Crystal, Space group, Case, Theory, Reaction energy for formation from competing phases with the BEEF-vdW functional [meV per atom]
LiIrSi4, "I4/mcm, No. 140", compare: mixture, BEEF-vdW against the same mixture, 34
C54 TiGe2, "Fddd, No. 70", compare: mixture, BEEF-vdW against the same mixture, 21